Crystal  Symmetry  Theory  Shear modulus of elasticity [GPa]  Modulus of elasticity [GPa]  Poisson's coefficient ν  ρ<sub>calc</sub> [g/cm3]  Bulk modulus −V(∂P/∂V) [GPa]  Universal anisotropy index A^U
AlMo<sub>2</sub>C MAX phase  -  r2SCAN  129  322  0.24  7.26  208  0.12
CrGaSe<sub>3</sub>  Cmc2<sub>1</sub>  r2SCAN+rVV10  22.2  56.3  0.27  5.33  34.6  4.0
C<sub>18</sub>H<sub>34</sub>CoN<sub>4</sub>O<sub>14</sub>  P-1  r2SCAN+rVV10  7.4  19.6  0.32  1.59  16.2  1.9
ZnAgHf<sub>4</sub>  P4/mmm  r2SCAN  64.3  164  0.27  12.3  119  1.0